Simulation summary

r2SCAN, from the optical spectrum predicts that CuBeAl [Imma] has an intraband plasma energy ħω_p of 6.02 eV.

r2SCAN+rVV10 gives TiInS₂ [R-3m] a volume of 20.9 A^3/atom.